Calculated properties

[SevenNet-0+D3(BJ) (machine-learned potential)] TiAs2O6H2 in P-3: elastic constant C44 = 17.94 GPa, Poisson's ratio (Hill) = 0.083
[PET-OMAD-S (machine-learned potential)] ordered InP0.2Sb0.8 in R3m: elastic constant C44 = 18.41 GPa, Poisson's ratio (Hill) = 0.298, hardness (Vickers, empirical estimate) = 3.095 GPa, polycrystalline longitudinal sound velocity = 3.583 km/s, polycrystalline shear wave velocity = 1.921 km/s, elastic-constant Debye temperature TD = 199.8 K
[PBEsol] Cs2CaGeCl6 in Fm-3m: elastic constant C44 = 10.39 GPa, Poisson's ratio (Hill) = 0.280, polycrystalline longitudinal sound velocity = 3.864 km/s, polycrystalline shear wave velocity = 2.137 km/s, elastic-constant Debye temperature TD = 228.4 K
[PET-OMAD-S+D3(BJ) (machine-learned potential)] TiSi4C5 in I-4: elastic constant C44 = 135.4 GPa, Poisson's ratio (Hill) = 0.275, polycrystalline longitudinal sound velocity = 10.13 km/s, polycrystalline shear wave velocity = 5.643 km/s, elastic-constant Debye temperature TD = 848.9 K
[PET-MAD-S 1.6 (machine-learned potential)] CsLi2AsBr6 in R-3: elastic constant C44 = 4.48 GPa, Poisson's ratio (Hill) = 0.282, polycrystalline longitudinal sound velocity = 2.636 km/s, polycrystalline shear wave velocity = 1.452 km/s, elastic-constant Debye temperature TD = 148.3 K
[PET-OMat-S (machine-learned potential)] MgTi2Pd3 in P4/mmm: elastic constant C44 = 65.03 GPa, Poisson's ratio (Hill) = 0.345, polycrystalline longitudinal sound velocity = 4.798 km/s, polycrystalline shear wave velocity = 2.332 km/s, elastic-constant Debye temperature TD = 310.4 K
[PET-OMat-S (machine-learned potential)] CoPt8 in I4/mmm: elastic constant C44 = 89.04 GPa, Poisson's ratio (Hill) = 0.367, polycrystalline longitudinal sound velocity = 3.990 km/s, polycrystalline shear wave velocity = 1.827 km/s, elastic-constant Debye temperature TD = 247.4 K
[SevenNet-l3i5 (machine-learned potential)] BaAlCu2 in R3m: elastic constant C44 = 8.31 GPa, Poisson's ratio (Hill) = 0.329, polycrystalline longitudinal sound velocity = 3.670 km/s, polycrystalline shear wave velocity = 1.854 km/s, elastic-constant Debye temperature TD = 215.3 K
[PET-OMat-S (machine-learned potential)] MgCu2SiTe4 in I-42m: elastic constant C44 = 28.21 GPa, Poisson's ratio (Hill) = 0.321, polycrystalline longitudinal sound velocity = 3.831 km/s, polycrystalline shear wave velocity = 1.968 km/s, elastic-constant Debye temperature TD = 215.2 K
[HISS] MgYCuZn in F-43m: elastic constant C44 = 40.38 GPa, Poisson's ratio (Hill) = 0.275, polycrystalline longitudinal sound velocity = 4.621 km/s, polycrystalline shear wave velocity = 2.573 km/s, elastic-constant Debye temperature TD = 318.1 K
[PET-MAD-S 1.6 (machine-learned potential)] Hf2Nb4CN5 in P3m1: elastic constant C44 = 158.9 GPa, Poisson's ratio (Hill) = 0.297, polycrystalline longitudinal sound velocity = 6.271 km/s, polycrystalline shear wave velocity = 3.368 km/s, elastic-constant Debye temperature TD = 500.0 K
[PET-OMat-S (machine-learned potential)] CoSnO2 in P63/mmc: elastic constant C44 = 20.84 GPa, Poisson's ratio (Hill) = 0.332, polycrystalline longitudinal sound velocity = 5.369 km/s, polycrystalline shear wave velocity = 2.692 km/s, elastic-constant Debye temperature TD = 386.0 K
[PET-OMat-S (machine-learned potential)] MgCu2WO6 in R3: elastic constant C44 = 37.70 GPa, Poisson's ratio (Hill) = 0.353, polycrystalline longitudinal sound velocity = 5.502 km/s, polycrystalline shear wave velocity = 2.620 km/s, elastic-constant Debye temperature TD = 394.4 K
[PET-OMat-S (machine-learned potential)] HfNbCu in P4/nmm: elastic constant C44 = 40.90 GPa, Poisson's ratio (Hill) = 0.343, polycrystalline longitudinal sound velocity = 4.277 km/s, polycrystalline shear wave velocity = 2.092 km/s, elastic-constant Debye temperature TD = 270.1 K
[PBEsol] Cu3Y3SeS5 in P31m: elastic constant C44 = -0.25 GPa
[PET-OMat-S (machine-learned potential)] Ti4WIr3 in I4/mmm: elastic constant C44 = 95.85 GPa, Poisson's ratio (Hill) = 0.319, polycrystalline longitudinal sound velocity = 5.040 km/s, polycrystalline shear wave velocity = 2.598 km/s, elastic-constant Debye temperature TD = 349.6 K